Calculated properties

compound	case	functional	remark	result
initially bare monoclinic HfO2(-111), then modified (O replaced by 2 F: 0.8 per nm²)	recoil ejection of F from the surface, kick along the outward normal to the F atom, which has 3 F-Hf bonds to the surface and is outermost, 1.31 nm² cell at 0 K	HSE06 on r2SCAN geometries	not checked against measurements	energy cost of removing a neutral fluorine atom with all atomic positions fixed 6.79 eV
initially clean Cu(111) surface with F at a coverage of 6.1 × 10¹⁴ cm⁻²	recoil ejection of F from the surface, outermost surface F, 3-fold coordinated to Cu, kicked straight out along the normal, lateral cell area 0.66 nm², 0 K	RPBE on r2SCAN geometries	the same calculation in r2SCAN missed its lab check on differences between elements' cohesive energies	energy cost of removing a neutral fluorine atom with all atomic positions fixed 3.57 eV
Mo(110), with half a layer of O in threefold hollows (2×1), then modified (added F: 3.6 per nm²)	recoil ejection of F from the surface, outermost surface F, 3-fold coordinated to Mo, kicked straight out along the normal, lateral cell area 1.12 nm², 0 K	PBEsol on r2SCAN geometries	the same calculation in r2SCAN missed its lab check on differences between elements' cohesive energies	energy cost of removing a neutral fluorine atom with all atomic positions fixed 5.26 eV
initially bare Al(100), then modified (added Cl: 12.6 per nm²)	recoil ejection of AlCl from the surface, kick along the outward normal to the group fragment of 1 Al and 1 Cl as a whole with ligands that it shared with its neighbours, which has 4 Al-Al and 1 Cl-Al bonds to the surface and whose Al lies 3.74 Å below the highest atom, 1.27 nm² cell at 0 K	RPBE on r2SCAN geometries	the same calculation in r2SCAN missed its lab check on differences between elements' cohesive energies	frozen-atom removal energy (to take neutral fragment of 1 Al and 1 Cl far away with every atom frozen) 2.66 eV
hydrogen-terminated silicon (100)-(2×1) with singly capped dimer atoms, modified by adding 5.1 × 10¹⁴ cm⁻² of HF	recoil ejection of H from the surface, H knocked outward at 0° to the surface normal, no atom higher, 1 H-Si bond to the substrate, 1.18 nm² supercell at 0 K	r²SCAN	this method missed its lab check on differences between elements' cohesive energies	energy cost of removing a neutral hydrogen atom with all atomic positions fixed 3.85 eV
α-cristobalite SiO2(101) with 4.9 single silanols per nm², then modified (added HCl: 2.5 per nm²)	recoil ejection of H3O from the surface, kick along the outward normal to the group H3O as a whole, which has no covalent bonds to the surface and whose O lies 0.99 Å below the highest atom, 1.63 nm² cell at 0 K	PBEsol on r2SCAN geometries	not checked against measurements; it's an ion on the surface but leaves neutral, so this includes moving an electron	energy to remove a neutral H$_{3}$O fragment to infinity without any relaxation 6.22 eV